Simulation summary

| Crystal | Symmetry | Functional | Mean electron mass [m_e] |
|---|---|---|---|
| tetragonal Na2TlPO4 | I-42m | AM05 | 0.67 |
| Pb2CdSnSe4 | R3m | OFR2 | 0.14 |